First-principles data

1. clean (110)-oriented RuAl surface, C atom (in C8H12Pt; bonded to H, 2 C and Pt) of reacted Pt(MeCp)Me3 (split into C8H12Pt (on Al and Ru), CH3 (on Al and Ru) and H (on Ru)), coverage 1.00 × 10¹⁴ cm⁻²: PBEsol ΔSCF on r²SCAN+rVV10 geometries (remark: not checked against measurements; other products may be lower) core-level C 1s binding-energy shift (relative to C bonded to H, 2 C and Pt in gaseous Pt(MeCp)Me3, 1.41, 1.43 and 2.33 Å from its heavy neighbours, after adding the adsorbate-free surface's work function) -1.41 eV
2. bare Mo(110), C atom (in C2H6N; bonded to 3 H and N; one of 2 alike) of the adsorbed product of the step Hf(NMe2)4 → Hf(NMe2)3* + NMe2*, coverage 0.89 per nm²: RPBE ΔSCF on r²SCAN+rVV10 geometries (remark: not checked against measurements; the product may have lower forms) vacuum-referenced C 1s binding-energy shift (work function of the adsorbate-free surface added) vs. C bonded to 3 H and N in gas-phase tetrakis(dimethylamino)hafnium -1.07 eV